[HSE06 on r2SCAN geometries] amorphous InGaZnO4 with a low mass density of 5.24 g cm⁻³, Ga atom (neighbours O at 1.81, 1.91 and 1.92 Å; nearest metal Zn at 2.75 Å; 1.82 Å from the defect) with the most spin in its sphere at an O vacancy (charge +1; the missing O was bonded to 2 Ga and 1 Zn; nearest metals Ga at 1.8 Å, Ga at 1.8 Å, Zn at 2.1 Å, Zn at 2.9 Å and Zn at 3.6 Å) (remark: not checked against measurements; a learned potential made the glass; the structure isn't a minimum in HSE06; this method's Ga and In couplings were 30 to 70% too small in two measured radicals; the isotropic part lacks core polarization; this form is never the stable one in HSE06): a_iso for ⁶⁹Ga = 2597 MHz, smallest-magnitude principal component of the ⁶⁹Ga HFC tensor = 2516 MHz, intermediate-magnitude ⁶⁹Ga A-tensor principal component = 2517 MHz, principal ⁶⁹Ga hyperfine coupling constant of largest magnitude = 2759 MHz
[ωB97X-D3(BJ)] gaseous IrCl(NH2)⁻, triplet, anion of: amidochloroiridium: distance between Ir and Cl = 2.328 Å, distance between Ir and N = 1.943 Å, Cl-Ir-N bond angle = 180 deg
[rev-vdW-DF2] O in place of one Ni atom 0.2 Å below the Al/Ni-terminated NiAl(110) surface, O relaxes off the site (remark: this method missed its lab check on pure metals; metastable, as the impurity lies lower away from the site): formation energy of substitutional O from gaseous H2O, yielding H2 gas and ferromagnetic bulk Ni = 0.19 eV, ΔE_seg (this site minus the equivalent site at 4.2 Å depth) = -0.90 eV
[rev-vdW-DF2] reaction Hdmpd* → dmpd* + H* on Ru(0001), Hdmpd: 2,4-dimethyl-1,3-pentadiene, dmpd: 2,4-dimethylpentadienyl (remark: this method missed its lab check): reaction barrier measured from the adsorbed reactant = 0.43 eV, Ea,app (from the gas-phase reactant) = -2.10 eV